Simulation summary

## reaction Al(C2H5)(Cp)* → Al(Cp)* + C2H5* on Al/Cu-terminated η2-CuAl(001) (axes b < c < a)
harmonic transition-state theory on r2SCAN+rVV10//rev-vdW-DF2 results
remark: the same calculation in rev-vdW-DF2 missed its lab check on barriers
log10(k_f/s⁻¹) at 200 °C: 10.5
log10(k_f/s⁻¹) at 300 °C: 11.1
log10(k_f/s⁻¹) at 400 °C: 11.5
log10 of the reverse reaction rate per site in s⁻¹ at unit coverages and 300 °C: 9.5

## Mo((CH3)3CN)2Cl2 adsorbed on Mo(110) precovered with 2.3 (CH3)3CN per nm², supercell area of 1.75 nm²
r2SCAN+rVV10//rev-vdW-DF2 results
remark: the same calculation in rev-vdW-DF2 missed its lab check on clean surfaces; it may split as it lands
E_ad (negative = bound): -4.14 eV

## TiSi (titanium silicide) (Pnma, no. 62), interstitial He atom (Heᵢ), He dissolved from He gas into its most stable position, adjacent to 4 Ti and 2 Si
PBEsol on rescaled r2SCAN geometries results
remark: not checked against measurements
solution energy E_sol excluding zero-point energy: 3.67 eV
energy of dissolution (r2SCAN ZPVE included): 3.75 eV

## amorphous indium-zinc oxide (1:1 In:Zn), O atom (neighbours Zn at 1.97 Å (which has 4 O), In at 2.09 Å (4 O), In at 2.16 Å (6 O), Zn at 2.23 Å (4 O); 2.84 Å from the defect) at an O vacancy (charge 0; the missing O was bonded to 3 In; nearest metals In at 2.0 Å, In at 2.3 Å, In at 2.6 Å, Zn at 3.2 Å and Zn at 3.3 Å), smeared by 1 eV, energy axis anchored to the peak position measured for ZnO
r2SCAN with half a core hole results
remark: not checked against measurements; a learned potential made the glass; it may ionize in a larger cell
O K-edge absorption cross section at the 1st of 3 peaks: 1.24 Mb
oxygen K-edge photoabsorption cross section at peak 2 of 3: 0.71 Mb
peak absorption cross section σ_peak at the oxygen K edge (3rd peak out of 3): 0.56 Mb

## amorphous indium-gallium oxide (1:2 In:Ga), O atom (neighbours Ga at 1.79 Å (which has 4 O), Ga at 1.87 Å (4 O), Ga at 2.08 Å (5 O)), defect-free, melt-quenched sample 4, broadened by 1 eV, energy scale aligned to the experimental peak of ZnO
r2SCAN with half a core hole results
remark: such values missed their lab check; a learned potential made the glass
rising-edge energy at 0.25 Mb in the O K-edge absorption spectrum: 532.64 eV
centroid energy of the O K-edge absorption spectrum between 528 and 548 eV: 539.61 eV
1st peak energy in O K-XANES (of 3 peaks): 536.1 eV
O K-edge absorption peak energy (2nd of 3 peaks): 540.1 eV
position of the 3rd of 3 oxygen K-edge X-ray absorption peaks: 544.0 eV

## La- and W-codoped o-ZrO₂ (Pca2₁), La at 6.25% and W at 3.12% of the cation sublattice, unstressed, a single quasi-random Zr₂₉La₂WO₆₄ supercell, uniform P reversal in which polar and spacer layers trade places
r2SCAN+rVV10 results
remark: this method missed its lab check; real films switch at far lower fields
ideal coercive field from the steepest point of the switching energy profile, forward: 6.1 MV/cm
intrinsic coercive field from the maximum slope of the switching path, backward: 7.4 MV/cm

## Sb substituting for one Ti atom 0.6 Å beneath the Si/Ti-terminated (131) surface of C54 TiSi₂, c > b > a cell setting, Sb does not stay on the site when relaxed
r2SCAN+rVV10 on rescaled rev-vdW-DF2 geometries results
remark: the same calculation in rev-vdW-DF2 missed its lab check on pure metals
Sb-on-Ti defect formation energy E_f (chemical potentials: gas-phase SbH₃ − 3/2 H₂ for Sb, elemental solid for Ti): 0.91 eV
E_segr from a like site at 4.6 Å depth to this site (negative if exothermic): -2.66 eV

## In-doped orthorhombic Pbcn HfO₂ with 6.25% of cation sites doped and charge-compensating O vacancies on 1.56% of O sites, epitaxially strained to the (001) plane of the polar phase at -2% biaxial strain, in its own lowest-energy orientation, single Hf₃₀In₂O₆₃ SQS
PBEsol results
remark: not checked against measurements
shortest pseudocubic lattice parameter: 4.927 Å
middle pseudocubic lattice parameter: 5.126 Å
max(a_pc, b_pc, c_pc): 5.712 Å

## amorphous In-Ga-Zn-O (In:Ga:Zn = 1:1:4), O atom (bonded to 1 Ga and 2 Zn; 3.42 Å from the defect) at an O vacancy (charge +2; the missing O was bonded to 1 In, 1 Ga and 2 Zn; nearest metals Zn at 2.1 Å, Zn at 2.3 Å, Ga at 2.3 Å, In at 2.6 Å and Ga at 2.9 Å)
LAK on r2SCAN geometries results
remark: such values missed their lab check; a learned potential made the glass
¹⁷O quadrupole coupling constant (C_Q): 4.47 MHz

## diamond-cubic Ge, S–C complex (SGe–CGe), at the measured lattice, charge 0, atom: Ge with 1 C at 1.94 Å and 3 Ge at 2.46 to 2.51 Å, 1.9 Å from the defect
r2SCAN results
net Bader charge on Ge in the ground state: 0.46 e
Δq_Bader(Ge) relative to the pristine bulk: 0.46 e

## the reaction Si2H6* → SiH3SiH2* + H* on Co/Si-terminated CoSi(100) precovered with 1.9 (EtCp) per nm², 1.56 nm² cell
RPBE//rev-vdW-DF2 results
remark: not checked against measurements; it may split as it lands
reaction energy for separately adsorbed reactants and products: -0.28 eV

## hydroxylated monoclinic HfO2(-111), with 2.3 terminal OH and 2.3 bridging OH per nm², Ga atom (in C4H12GaN2; bonded to 2 N, and to 2 O of the surface) of the adsorbed product of the step O-H* + Ga(NMe2)3 → O-Ga(NMe2)2* + HNMe2, coverage 0.76 per nm²
r2SCAN ΔSCF on r2SCAN+rVV10 geometries results
remark: not checked against measurements; the product may have lower forms
core-level Ga 2p3/2 binding-energy shift (relative to Ga bonded to 3 N in gaseous Ga(NMe2)3): -0.36 eV
initial-state part of the Ga 2p3/2 shift (relative to Ga bonded to 3 N in gaseous Ga(NMe2)3): 0.59 eV
final-state (screening) part of the Ga 2p3/2 shift (relative to Ga bonded to 3 N in gaseous Ga(NMe2)3): -0.95 eV

## amorphous SiO₂ slab bearing 4.1 OH per square nanometer of surface, band of the O-H stretch of weakly hydrogen-bonded OH bonded to Hf and Si (one mode per cell) at the reacting site after the step O-H* + O-Hf(OMe)3* → (O)2Hf(OMe)2* + MeOH (earlier: Hf(OMe)4 monomer binds at O-H and loses OMe as MeOH), 1.5 nm² surface cell
r2SCAN+rVV10 results
remark: one small patch, and a learned potential made the glass; the product may have lower forms
average length of the stretching bonds: 0.967 Å
longitudinal interatomic force constant (Cartesian IFC) of the bond: 46.8 eV/Å²
H···C hydrogen-bond length: 2.24 Å

## pre-reaction complex of the gas-phase protolysis SiH₃N(CH₃)₂ + CH₃C(O)OH → SiH₃OC(CH₃)(O) + HN(CH₃)₂, spin multiplicity 1
r2SCAN-D4//ωB97X-D3(BJ) results
remark: not checked against measurements
298 K enthalpy referenced to the isolated reactants: -40.6 kJ mol⁻¹

## a single C adatom on Au(100)
RPBE results
remark: not checked against measurements
energy of adsorption from the free atom (negative for stable adsorption): -4.204 eV

## low-density a-InGaZnO₄ model with ρ = 4.75 g·cm⁻³, O atom (of a hydroxyl; neighbours Ga at 1.88 Å (which has 4 O), In at 2.14 Å (4 O); H at 0.967 Å; 0.97 Å from the defect) at two interstitial H from a split H2 (charge 0; as one H on metal and a hydroxyl; the metals nearest to either H are Zn at 1.9 Å, In at 1.9 Å, Ga at 2.4 Å, In at 2.5 Å and Zn at 3.2 Å)
r2SCAN ΔSCF results
remark: a learned potential made the glass
E_B(O 1s) − ⟨E_B(O 1s, defect-free film)⟩: 2.79 eV

## shorted Hf₀.₅Zr₀.₅O₂-based FeCAP (Pca21 phase, (001) orientation) with CoSi₂(001) electrodes terminated by silicon, 8 cation planes thick, ordered alloy, fluorite-type CoSi2 strained to fit the film, abrupt single-domain model, polarization counted from cubic fluorite, with 1/2 N added for each outermost cation at its top interface, polarized away from the top interface
r2SCAN+rVV10 results
remark: the same calculation in HSE06 missed its lab check; the electrode is strained by up to 5.1%
E_C − E_F at the interface that the polarisation points away from: 1.19 eV
Schottky barrier for electrons Φ_Bn (P toward the contact): 1.53 eV
E_F − E_V at the interface that the polarisation points away from: 3.38 eV
hole barrier height for polarization directed toward the interface: 3.05 eV

## bare Co(0001) slab, Cl atom (bonded to Zr, and to Co of the surface; one of 2 alike) of intact adsorbed ZrCl4, surface concentration Γ = 1.19 nm⁻²
PBEsol ΔSCF on r2SCAN+rVV10 geometries results
remark: its lab check passed, but had no case like this
Cl 2p3/2 BE (vs. E_F, one-point calibration to experiment): 198.49 eV

## reactant complex (RC) of the silylation MoI₄(g) + SiH₂Cl₂(g) → Mo(SiHCl₂)I₃(g) + HI(g), triplet spin state
r2SCAN-D4//ωB97X-D3(BJ) results
remark: not checked against measurements
298 K enthalpy referenced to the isolated reactants: -4.4 kJ mol⁻¹

## reaction Ni(dmap)2* → Ni(dmap)* + dmap* on Al/Ni-terminated NiAl(110) precovered with 11.0 H per nm², 1.64 nm² cell, dmap: 1-dimethylamino-2-propoxide
harmonic transition-state theory on optB88-vdW//rev-vdW-DF2 results
remark: the same calculation in rev-vdW-DF2 missed its lab check on clean surfaces' barriers; the barrier may be far too high, as the path may not begin at the reactant's lowest pose; the saddle has no imaginary mode on a rigid slab; the surface itself rearranges; a lower path may have been missed; any barrier to entering the layer is left out; DFT didn't follow the whole path; may be too fast, as any rise to the separated fragments isn't counted
log10 γ (reaction probability per gas-phase collision with the surface, no blocking by the layer, 300 °C): 0.0

## near-interface Mg_Hf in an a-HfO₂/a-InGaZn₄O₇ stack, layer: amorphous HfO₂, distance from interface 1: 0.7 Å, bonded atoms: 5 O
TASK results
remark: one site in one model; shallow levels aren't counted
stable charge state at the a-InGaZn₄O₇ VBM: 2 e
defect charge state with the Fermi level at the conduction band edge of amorphous InGaZn₄O₇: -2 e

## cubic perovskite SrTiO₃, Ca substituting for Sr (CaSr)
r2SCAN with HSE06 band edges results
lowest stable charge state: 0.00 e

## wurtzite GaN (P6₃mc, no. 186), Nb substituting for Ga (NbGa), charge 0, spin 1, about C3v symmetry, nucleus: Ga with 4 N at 1.94 to 1.97 Å, 3.09 Å from the atom with the most spin, mean of 3 alike
DD-PBE0 on HSE06 geometries results
remark: the isotropic part lacks core polarization
gallium-69 contact hyperfine constant: 60.4 MHz
b(⁶⁹Ga) (axial hf term, A∥ = a + 2b): 1.54 MHz

## α-Al₂O₃ (R3̄c, no. 167), Ta substituting for Al (TaAl), charge -3, spin 1/2, about C1 symmetry, nucleus: Al with 4 O at 1.80 to 2.12 Å, 2.67 Å from the atom with the most spin
HSE06 results
remark: this charge is never the stable one; the isotropic part lacks core polarization
aluminum-27 A-tensor principal value closest to zero: 8.93 MHz
principal ²⁷Al hyperfine coupling of second-largest magnitude: 15.5 MHz
²⁷Al principal hyperfine constant A_ii (largest in magnitude): 34.2 MHz

## baddeleyite (ZrO₂), N–N complex (NO–NO), charge +1, spin 1/2, on the O site with 3 Zr at a mean 2.09 Å and the O site with 3 Zr at a mean 2.09 Å, about C1 symmetry, nucleus: Zr with 6 O at 2.06 to 2.29 Å and 1 N at 2.21 Å, 2.21 Å from the atom with the most spin
r2SCAN on HSE06 geometries results
⁹¹Zr quadrupole coupling constant C_Q: 20.6 MHz
net spin within the atom's Voronoi cell: 0.008 electrons

## hydroxylated rutile SnO₂(110) with 4.7 terminal and 4.7 bridging OH per nm², N atom (in C4H12N2Sn; bonded to 2 C and Sn) of the adsorbed product of the step O-H* + O-Sn(NMe2)3* → (O)2Sn(NMe2)2* + HNMe2 (earlier: Sn(NMe2)4 binds at O-H and loses NMe2 as HNMe2), surface concentration Γ = 0.78 nm⁻²
r2SCAN+rVV10 results
remark: the product may have lower forms
bonded N–C distance: 1.45 Å
bonded N–Sn distance: 2.01 Å
height above the topmost non-hydrogen atom of the adsorbate-free surface: 1.9 Å

## clean MgO(100), ordered monolayer of the phosphonic acid C12H27O3P (R-PO(OH)2 → RPO3H* + H*, R = dodecyl, H* on a surface anion), 3.79 molecules/nm², 1 per cell
r2SCAN+rVV10 on rev-vdW-DF2 geometries results
remark: not checked against measurements
reaction energy per molecule relative to the uncoated surface and gas-phase molecules (negative = favorable): -3.42 eV

## amorphous gallium-zinc oxide (5:1 Ga:Zn), Zn atom (bonded to 5 O; 3.37 Å from the defect) at interstitial H (charge -1; as H on metal; nearest metals Ga at 1.6 Å, Ga at 2.7 Å, Ga at 3.2 Å, Ga at 3.2 Å and Zn at 3.4 Å)
r2SCAN results
remark: not checked against measurements; a learned potential made the glass; usually not the lowest form at this charge; includes a lasting rearrangement of the glass; without the cell's charged background, about 0.2 eV higher per unit of positive charge; with the core hole its sign may differ
Zn 1s binding energy shift in the initial-state approximation, relative to the Zn mean in the pristine film: -0.16 eV
ΔE_B(Zn 1s, initial state) with respect to the same site in the defect-free cell: -0.43 eV

## gaseous Cr(C2Me2)(CO)4⁻, doublet, anion of: (2-butyne)tetracarbonylchromium
ωB97X-D3(BJ) results
Hirshfeld spin population per carbonyl ligand (minimum value): -0.01
highest spin population of a single coordinated CO from Hirshfeld analysis: 0.14

## Co diffusion along the Σ11 (113)[1-10] symmetric tilt grain boundary in fcc Cu
RPBE results
remark: the same calculation in r2SCAN missed its lab check
Q = E_f + E_m along [11̄0] (E_f = 0 if no defect must form): 1.27 eV
Q = E_f + E_m along [332̄] (E_f = 0 if no defect must form): 1.62 eV
minimum activation energy over directions, referenced to bulk diffusion: -0.57 eV
segregation-corrected activation energy difference, Q_gb + E_seg − Q_bulk (easiest direction): -0.57 eV

## an adatom of Cl on free-standing monolayer GeSe (puckered)
dielectric-dependent range-separated hybrid r2SCAN results
remark: such values missed their lab check
(+1/-1) defect level above the top of the valence band: 0.97 eV
(+1/-1) defect level below the bottom of the conduction band: 1.68 eV
position of the +1/-1 defect transition level relative to E_vac: -4.54 eV

## AlF/Rh(100)
detailed balance with unit sticking on RPBE//rev-vdW-DF2 results
remark: the same calculation in rev-vdW-DF2 missed its lab check on binding energies
log10 k_des(200 °C) in s⁻¹: -17.5
log10 k_des(300 °C) in s⁻¹: -11.7
log10 k_des(400 °C) in s⁻¹: -7.7